Computed values

When Mo (Im-3m) (under a constant hydrostatic pressure of 4 GPa, in tension along [100], other stresses relaxed, stress and strain counted from the hydrostatic state) is calculated with r2SCAN, the shortest interatomic distance d(Mo–Mo) at the highest stress for pairs that were neighbours before straining is 2.78 Å and the largest separation of initially neighboring molybdenum atoms at the highest stress reached is 3.53 Å.
We ran r2SCAN on the (307)[010] symmetric tilt GB in C11b-structure MoSi₂ and found that its minimum Mo–Mo separation is 3.03 Å, its smallest distance between an molybdenum atom and any silicon atom is 2.38 Å and its minimum Si–Si separation is 2.29 Å.